First-principles data

| compound | symmetry | system | theory | remark | E_f [eV per atom] |
|---|---|---|---|---|---|
| Cu2SiS3 | Cmc21 | - | mBEEF | doubtful: it includes the strain energy of another functional's geometry | -0.49 |
| KBiO2 | C2/c | - | TPSS | doubtful: it includes the strain energy of another functional's geometry | -1.40 |
| FeCo2 | C2/m | - | SOGGA | doubtful: it includes the strain energy of another functional's geometry | 0.03 |
| Zr3PAs | Cmcm | - | DFT (PBEsol) | - | -1.04 |
| Li3Ca3Zn5Sn | Imm2 | - | HSE06 hybrid DFT | - | -0.17 |
| lizardite-1T (Mg3H4Si2O9) | - | two-dimensional (2D) nanosheet, 1 layer | r2SCAN+D3(BJ) | - | -2.40 |
| ordered Hf0.5Ti0.5S0.25Se1.75 | P3m1 | - | r2SCAN+D3(BJ) | - | -1.45 |
| SrCo2Ga2 | I4/mmm | - | DFT (PBEsol) | - | -0.22 |
| VPd7 | I4/mmm | - | r2SCAN+rVV10 | doubtful: it includes the strain energy of another functional's geometry | -0.18 |
| FrLiHgS2 | I-4m2 | - | DFT (PBEsol) | - | -0.90 |
| BaSr2Mg3O6 | C2 | - | r2SCAN meta-GGA | - | -2.83 |
| ZnGa2S2TeSe | P1 | - | PET-OMat-S (machine-learned potential) | - | -0.60 |